* tetragonal Cs<sub>2</sub>MgCdSb<sub>2</sub> [P-4m2, no. 115]: DFT (r2SCAN) mean atomic volume 36.8 Å^3/atom
* Li4TeSeO8 [P2221]: DFT-PBEsol mean atomic volume 10.3 Å^3/atom
* orthorhombic TiV<sub>4</sub>Mo [Cmmm, no. 65]: PET-OMat-S (machine-learned potential) mean atomic volume 14.4 Å^3/atom
* triclinic Fe<sub>3</sub>PtNi<sub>4</sub> [P-1, no. 2]: DFT-PBEsol mean atomic volume 11.4 Å^3/atom
* tetragonal GaGe<sub>2</sub>Bi [I-42d, no. 122]: r2SCAN+SOC mean atomic volume 27.6 Å^3/atom
* Ti2TaZn6 [P6/mmm]: DFT-PBEsol mean atomic volume 14.7 Å^3/atom
* La2PoTe [P4/mmm]: PET-MAD-S 1.6 (machine-learned potential) mean atomic volume 34.7 Å^3/atom
* hexagonal Sc<sub>6</sub>IrSe<sub>2</sub> [P-62m, no. 189]: DFT-PBEsol mean atomic volume 19.4 Å^3/atom